Simulation summary

According to HSE06 hybrid DFT, the (010) surface of CaNb2O6 (C2/m) (5.7 Å film) has a calculated band gap of 5.0 eV.
According to vdW-DF2, Ta5Nb3Co8 (Cm) (remark: doubtful: it includes the strain energy of another functional's geometry) has a ΔE_f of -0.2 eV/atom.
According to DFT-LDA, Cr2MoN4Nb (P3m1) has a density of states N(E) averaged over approximately E_F ± 0.4 eV of 0.536 states/eV per atom.
At the DFT (PBEsol) level, a neutral missing antimony atom (v_Sb) (site 7 of 8) in AlGaIn2Sb4 (Pm) (32-atom simulation cell, with respect to the elemental phases) shows an E_f of 2.0 eV.
At the DFT (PBEsol) level, a silver-for-zinc substitution (Ag_Zn) in Al2Se3TeZn (P1) (1 out of 5) shows a substitution energy of 1.6 eV.
At the r2SCAN+rVV10 level, As substituting for S in Al2SSe2 (I41md) (1 in 6) shows a calculated E_LUMO − E_HOMO of 1.062 eV.
According to DFT-LDA, Cs2IrCl4Br2 (I4/mmm) has a density of states N(E) averaged over approximately E_F ± 0.2 eV of 0.916 states/eV per atom, an electron spin polarization in an energy window around E_F of -53.50 % and a maximum spin magnetic moment on a single atom of 0.535 μB.
At the r2SCAN meta-GGA level, CoFeMn2 (100) (I4/mmm) (3.4 Å thick film) shows a magnetization M of 3.2 μB per atom.
According to DFT (PBEsol), a neutral niobium-on-gold antisite (Nb_Au) in Au2Nb (I4/mmm) (Nb-rich environment, 27 atoms per supercell) has an E_f of -0.1 eV.
According to HSE06 hybrid DFT, AgGaSr2 (110) (P4/mmm) (5.4 Å thick film) (remark: doubtful: it includes the strain energy of another functional's geometry) has a γ_surf of 0.4 J/m².
According to r2SCAN meta-GGA, a neutral missing carbon atom (v_C) (next to 6 Ta) in C6Ta5W (C2/m) (36-atom simulation cell, with respect to the elemental phases) (remark: doubtful) has an E_f of 0.6 eV.
According to DFT (PBEsol), B2Cd (P6/mmm) has a calculated band gap of 0.0 eV.
According to DFT (PBEsol), Ge2LaPdZn (I-4m2) has a density of states N(E) averaged over approximately E_F ± 0.2 eV of 0.249 states/eV per atom, a Hill-averaged shear modulus G_H of 47.21 GPa, an E_VRH of 123.1 GPa, an elastic stiffness constant C11 of 171.8 GPa, an elastic stiffness constant C12 of 56.99 GPa and an elastic stiffness constant C13 of 78.92 GPa.
According to r2SCAN meta-GGA, a (100)-cut slab of AlMn (about 8 Å thick, orientation given in the ordered crystal's axes, with tin in place of the outermost aluminum) (remark: doubtful) has a work function of 4.3 eV.
According to DD-RSH-CAM, an yttrium-for-hafnium substitution (Y_Hf) (site 1 of 2) in BaHf3O9Sr2 (P4/mmm) (1 out of 6) has a calculated E_LUMO − E_HOMO of 0.000 eV.
According to SOGGA, a neutral missing magnesium atom (v_Mg) in Ga2MgO6Sn (R3) (periodic cell with 40 atoms) has a total magnetic moment per cell of 2 μB and a maximum spin magnetic moment on a single atom of 0.286 μB.
At the vdW-DF3-opt1 level, Mg4Y5Zn (101) (P4/mmm) (10.8 Å thick film) (remark: doubtful: it includes the strain energy of another functional's geometry) shows a γ_surf of 1.2 J/m².
At the HSE06 hybrid DFT level, Be2GeSiAsP3 (P1) shows an average volume per atom of 17 A^3/atom.
At the HSE06 hybrid DFT level, In3La2S2Se4Y (P-1) shows an enthalpy of mixing ΔH_mix from the C2/m end members La2YIn3S6 and La2YIn3Se6 of -2.171 meV/atom.
At the rev-vdW-DF2 level, a tungsten-for-hafnium substitution (W_Hf) in HfTe3 (P21/m) (1 out of 8) shows a density of states N(E) averaged over approximately E_F ± 0.4 eV of 0.310 states/eV per atom.
At the DFT-LDA level, a palladium-for-silicon substitution (Pd_Si) in β-N4Si3 (P63/m) (1 out of 18) shows a total magnetic moment per cell of 2 μB and a maximum spin magnetic moment on a single atom of 0.580 μB.
At the AM05 level, the neutral silver self-interstitial (Ag_i) in Ag2CaSr2 (P4/mbm) (periodic cell with 30 atoms) shows a density of states N(E) averaged over approximately E_F ± 0.4 eV of 0.640 states/eV per atom.
According to BLYP, a hafnium-for-lutetium substitution (Hf_Lu) in β-Lu2O7Si2 (1 out of 6) (remark: doubtful: differences from other cells or methods may come from unequal k-meshes, smearings or other settings) has a maximum spin magnetic moment on a single atom of 0.566 μB.
At the HLE16 level, AsBa2HgSb (010) (P21/m) (4.7 Å thick film) shows a VBM depth below vacuum of 4.3 eV.
According to DFT-LDA, a free-standing 2D crystal of Br2FKSn (P21/m) (2-layer) has an effective mass of electrons of 0.47 mₑ.
According to DFT (PBEsol), CuMgP (P63mc) has a compression modulus of 97 GPa.
At the r2SCAN meta-GGA level, Cu2InMg (P63/mmc) shows a ΔE_f of -0.1 eV/atom.
According to r2SCAN meta-GGA, Al2As2GaSb (010) (Imm2) (6.2 Å thick film) has a VBM depth below vacuum of 4.9 eV.
At the DFT (PBEsol) level, Ge substituting for P (site 3 of 10) in SrSi7P10 (P1) (1 in 20) (remark: doubtful: the moment doesn't fit the electron count, so bands are partly filled on this k-mesh) shows a total magnetic moment per cell of 0.775 μB and a maximum spin magnetic moment on a single atom of 0.135 μB.
At the HSE06 hybrid DFT level, Br5CsRb4 (110) (I4/mmm) (6.9 Å thick film) shows a VBM depth below vacuum of 6.5 eV.
According to SevenNet-0 (machine-learned potential), AlRu5Ti4 (101) (P4/mmm) (11.9 Å thick film) has a γ_surf of 2.4 J/m².
At the BEEF-vdW level, a mercury-for-antimony substitution (Hg_Sb) in paraelectric ISSb (1 out of 8) (remark: doubtful: it includes the strain energy of another functional's geometry) shows a substitution energy of 2.0 eV.